Calculated properties

Formula, Space group, System, Functional, Remark, Result
clean GaN(10-10) surface, -, "intact adsorbed SiMe3(NMe2), surface coverage 1.01 nm⁻²", r2SCAN on r2SCAN+rVV10 geometries, "at best metastable, as a reacted form is lower", change in the vacuum energy level from the adsorbate-free to the adsorbate-covered surface -1.10 eV
AlTi, P4/mmm, "substrate-free layer, 2.31 nm thick, parallel to the (111) plane, orientation relative to the four-atom cell axes, thickness of 10 atomic planes", RPBE on rescaled r2SCAN geometries, a lower magnetic state may have been missed; functionals differ widely on its moments, DOS at EF 0.885 states/(eV atom)
hydroxylated hexagonal La2O3(0001) surface with 10.0 OH/nm², -, "gain peak (mostly the O-H stretch of weakly hydrogen-bonded OH bonded to three La; the 2nd highest in wavenumber of 3 such) in the infrared difference spectrum (after less before, reacting groups only, field normal to the surface, 20 cm-1 line width) of the step O-H* + HfCl4 → O-HfCl3* + HCl, simulation cell of 1.2 nm²", r2SCAN+rVV10, such values missed their lab check in r2SCAN+rVV10; one of several forms of this termination; the product may have lower forms, wave number (harmonic) 3758 1/cm
bare TiN(100), -, "N atom (in H6NSi2; bonded to 2 Si, and to Ti of the surface) of the adsorbed product of the step SiH3(NSi2H6) → SiH3* + NSi2H6*, coverage 0.86 per nm²", r2SCAN on r2SCAN+rVV10 geometries, the program warned about the relaxation's electronic state; the product may have lower forms, Bader atomic charge q(N) in the electronic ground state -2.16 e; Bader charge of N with the core hole (hole charge included) -1.67 e; increase in the adsorbate's Bader electron population with the core hole (an overestimate of the charge transfer) 0.46
"rearranged, initially bare monoclinic ZrO2(001) surface in which 2.8 O atoms per nm² have each been replaced by 2 Br", -, cell area 1.07 nm², HSE06//r2SCAN+rVV10, "a rebuilt layer, which a real surface needn't reach", "ΔV_vac relative to the unmodified surface, referenced to the bulk-like potential in the slab interior 0.24 eV"
amorphous In-Ga-Zn oxide (In:Ga:Zn = 1:3:2), -, "O atom (bonded to 1 In, 1 Ga and 1 Zn at 1.82 to 2.08 Å), defect-free, quenched sample 8", LAK on r2SCAN geometries, such values missed their lab check; a learned potential made the glass, ¹⁷O quadrupolar coupling constant C_Q 4.01 MHz
a-In-Ga-O (cation ratio In:Ga = 1:2), -, "O atom (bonded to 2 In and 1 Ga at 1.89 to 2.15 Å), pristine, quenched model 8", LAK on r2SCAN geometries, such values missed their lab check; a learned potential made the glass, ¹⁷O quadrupolar coupling constant C_Q 4.48 MHz
gaseous LaCl2(NEt2), -, name: dichloro(diethylamido)lanthanum, ωB97M-V without VV10//ωB97X-D3(BJ), -, molecular dipole moment 4.21 D
O vacancy with 2 N in place of 2 O beside it near the interface of amorphous Al2O3 on ZnO(11-20), -, "d_int = 0.5 Å (in a-Al2O3, from interface #1)", TASK, one site in one model; shallow levels aren't counted, "stable charge state q at EF = EV (ZnO) 1 e; q(EF = E_CBM), ZnO 0.00 e"
aqueous [TeO2(HO2)2(OH)2]²⁻, -, "octahedral, singlet, ligand bound by 2 O, protonated at O ×2; ligand, in any protonation state: peroxide", ωB97M-V/SMD//B3LYP-D4 with no outer waters, -, IAO charge on Te 2.71 e; average HO2 ligand charge (IAO) -0.71 e; mean q_IAO per OH ligand -0.54 e; average oxo ligand charge (IAO) -1.11 e; highest IAO charge on any H atom 0.399 e
m-HfO2, -, "Ba_Hf-Ta_Hf pair, q = -1", r²SCAN, -, "O Bader charge (one atom, 3.2 Å from the defect center) -1.32 e; average Bader charge of 2 O atoms 3.4 Å from the defect center -1.34 e; Hf Bader charge (one atom, 3.7 Å from the defect center) 2.61 e; O Bader charge (one atom, 3.7 Å from the defect center) -1.33 e; average Bader charge of 2 O atoms 3.8 Å from the defect center -1.32 e; O Bader charge (one atom, 4.1 Å from the defect center) -1.35 e"
"GaN(10-10), clean except for one Sc in the nearest like top site not bonded to the site", -, "reaction NH3(g) + CH3* → NH2* + CH4(g) (exchange with a surface group; the molecule's H atom bonds to the surface group's C atom, and the rest of the molecule stays on the surface) at a surface Ga atom, co-adsorbed H on an adjacent N, slab supercell with 1.32 nm² surface area per side", transition-state theory on HSE06-D3(BJ)//r2SCAN+rVV10, not checked against measurements; the barrier may be largely the molecule's release from another site, "log₁₀ of the rate of crossing the barrier from the gas, per free site, in s⁻¹, at p = 1 Torr and T = 700 °C 0.7; log₁₀ of the rate of crossing the barrier from the gas, per free site, in s⁻¹, at p = 1 Torr and T = 900 °C 0.8; log₁₀ of the rate of crossing the barrier from the gas, per free site, in s⁻¹, at p = 1 Torr and T = 1100 °C 1.0; log k (base 10, s⁻¹) referenced to the adsorbed state, T = 700 °C 4.2; log k (base 10, s⁻¹) referenced to the adsorbed state, T = 900 °C 5.6; log k (base 10, s⁻¹) referenced to the adsorbed state, T = 1100 °C 6.6"
additional O atom in a-Ru50Ti50, -, "one simulation cell, energetically preferred site, four Ti atoms at 1.94, 1.95, 1.97 and 1.98 Å, ZPE neglected", RPBE on rescaled r2SCAN geometries, not checked against measurements; a learned potential made the glass, "solution energy per atom at the energetically most favourable site, relative to spin-triplet O2(g) -3.88 eV"
"Hf–O rupture in Hf(OH)3–OAl(OH)2(H2O) by O–O-retaining H2O2 in aqueous medium (cluster model, doped or mixed HfO2)", -, "3 additional explicit water molecules, 1 M etchant, alternative to the lowest pathway found, incoming group binds to the metal first", LC-ωPBE-D3(BJ)/SMD//B3LYP-D4, "this method missed its lab check; the metal has fewer neighbors than in many solids, so may react far more easily than its film; the metal may hold too few waters; ωB97M-V's barriers on metals are below measured ones; forms with a further bridge, which can be much lower, were left out", Gibbs energy of activation at 25 °C taken as the largest increase from the reactants or any preceding minimum 55.6 kJ/mol
decomposition of adsorbed HCOOH to adsorbed HCO and adsorbed OH on Rh(211) with 5.6 preadsorbed Cl atoms per nm², -, A = 1.07 nm², harmonic transition-state theory on RPBE//rev-vdW-DF2, "the barrier may be too high, as the path starts above the reactants' lowest state; the layer rearranges into a higher form than its reference, and a lower one may exist; the reactant is unbound in this method, so this means little", log10 of the forward rate coefficient in s⁻¹ at 200 °C -2.8; log10 of the forward rate coefficient in s⁻¹ at 300 °C -0.2; log10 of the forward rate coefficient in s⁻¹ at 400 °C 1.6
diamond-cubic Ge, Fd-3m, "Ga_Ge-N_Ge pair, at the measured lattice, charge -1, spin 1/2, about C3v symmetry, nucleus: Ge with 1 N at 2.08 Å and 3 Ge at 2.50 Å, with the most spin, mean of 3 alike", r2SCAN on HSE06 geometries, the cell is far too small for this state; sensitive to the k-mesh, Voronoi spin population of the atom 0.072 electrons